We ran ωB97M-V/SMD//B3LYP-D4 with no outer waters on the uncharged aqueous species [Ge(C2H4NO2)2(OH)2] (octahedral, singlet, ligand bound by 2 amine N and 2 carboxyl O; ligand, in any protonation state: glycinate) and found that its highest occupied molecular orbital (HOMO) energy is -10.419 eV, its lowest virtual orbital energy εL (possibly a diffuse state) is 0.740 eV, its continuum solvation free energy ΔG_solv is -166.9 kJ mol⁻¹ and its dipole moment μ is 8.98 D.

When the uncharged aqueous species [Ta(C4H4O5)(OH)3(H2O)] (distorted octahedral, singlet, ligand bound by 1 alcohol O and 1 carboxyl O, protonated at carboxyl O; ligand, in any protonation state: L-malate) is calculated with ωB97M-V/SMD//B3LYP-D4 with no outer waters, the highest occupied molecular orbital (HOMO) energy is -10.113 eV, the lowest virtual orbital energy εL (possibly a diffuse state) is 0.661 eV, the continuum solvation free energy ΔG_solv is -171.3 kJ mol⁻¹ and the dipole moment μ is 10.92 D.

When TiO(C3H4O4)(H2O)4²⁺ (aq) (distorted octahedral, singlet, ligand bound by 1 carboxyl O, protonated at carboxyl O ×2; ligand, in any protonation state: malonate) is calculated with ωB97M-V/SMD//B3LYP-D4 with no outer waters, the highest occupied molecular orbital (HOMO) energy is -11.566 eV, the lowest virtual orbital energy εL (possibly a diffuse state) is -0.136 eV, the continuum solvation free energy ΔG_solv is -884.5 kJ mol⁻¹ and the electric dipole moment with respect to the center of mass is 5.24 D.

We ran ωB97M-V/SMD//B3LYP-D4 with no outer waters on the uncharged aqueous species [Co(C3H2O4)(H2O)4] (octahedral, quartet, ligand bound by 2 carboxyl O; ligand, in any protonation state: malonate) and found that its highest occupied molecular orbital (HOMO) energy is -9.515 eV, its lowest virtual orbital energy εL (possibly a diffuse state) is 0.528 eV, its continuum solvation free energy ΔG_solv is -331.6 kJ mol⁻¹ and its dipole moment μ is 25.00 D.

We ran ωB97M-V/SMD//B3LYP-D4 with no outer waters on aqueous [TiO(C2H4O2)(H2O)4]²⁺ (distorted octahedral, singlet, ligand bound by 1 carboxyl O, protonated at carboxyl O; ligand, in any protonation state: acetate) and found that its highest occupied molecular orbital (HOMO) energy is -11.518 eV, its lowest virtual orbital energy εL (possibly a diffuse state) is -0.198 eV, its continuum solvation free energy ΔG_solv is -889.6 kJ mol⁻¹ and its electric dipole moment with respect to the center of mass is 8.17 D.

We ran ωB97M-V/SMD//B3LYP-D4 with no outer waters on the uncharged aqueous species [Ta(H3SiO4)(OH)4(H2O)] (distorted octahedral, singlet, ligand bound by 1 O, protonated at O ×3; ligand, in any protonation state: silicate) and found that its highest occupied molecular orbital (HOMO) energy is -11.032 eV, its lowest virtual orbital energy εL (possibly a diffuse state) is 0.561 eV, its continuum solvation free energy ΔG_solv is -137.9 kJ mol⁻¹ and its dipole moment μ is 8.94 D.

We ran ωB97M-V/SMD//B3LYP-D4 with no outer waters on [Fe(C2H3O2)2(H2O)4]⁺ in aqueous solution (octahedral, sextet, ligand bound by 2 carboxyl O; ligand, in any protonation state: acetate) and found that its highest occupied molecular orbital (HOMO) energy is -10.693 eV, its lowest virtual orbital energy εL (possibly a diffuse state) is -1.700 eV, its continuum solvation free energy ΔG_solv is -320.6 kJ mol⁻¹ and its electric dipole moment with respect to the center of mass is 10.89 D.

When the singly charged C4H14N3 cation in the aqueous phase (singlet, protonated at amine N; ligand, in any protonation state: diethylenetriamine) is calculated with ωB97M-V/SMD//B3LYP-D4 with no outer waters, the highest occupied molecular orbital (HOMO) energy is -9.642 eV, the lowest virtual orbital energy εL (possibly a diffuse state) is 1.203 eV, the continuum solvation free energy ΔG_solv is -244.8 kJ mol⁻¹ and the electric dipole moment with respect to the center of mass is 1.46 D.

We ran ωB97M-V/SMD//B3LYP-D4 with no outer waters on the uncharged aqueous species [Ta(C2H3O2)(OH)4(H2O)] (octahedral, singlet, ligand bound by 1 carboxyl O; ligand, in any protonation state: acetate) and found that its highest occupied molecular orbital (HOMO) energy is -10.646 eV, its lowest virtual orbital energy εL (possibly a diffuse state) is 0.731 eV, its continuum solvation free energy ΔG_solv is -103.3 kJ mol⁻¹ and its dipole moment μ is 4.91 D.

We ran ωB97M-V/SMD//B3LYP-D4 with no outer waters on Ga(C7H5O2)(H2O)5²⁺ (aq) (octahedral, singlet, ligand bound by 1 carboxyl O; ligand, in any protonation state: benzoate) and found that its highest occupied molecular orbital (HOMO) energy is -9.618 eV, its lowest virtual orbital energy εL (possibly a diffuse state) is 0.208 eV, its continuum solvation free energy ΔG_solv is -991.6 kJ mol⁻¹ and its electric dipole moment with respect to the center of mass is 27.75 D.

We ran ωB97M-V/SMD//B3LYP-D4 with no outer waters on aqueous [In(NH3)2(H2O)4]³⁺ (octahedral, singlet) and found that its highest occupied molecular orbital (HOMO) energy is -12.243 eV, its lowest virtual orbital energy εL (possibly a diffuse state) is -0.121 eV, its continuum solvation free energy ΔG_solv is -1886.9 kJ mol⁻¹ and its electric dipole moment with respect to the center of mass is 3.29 D.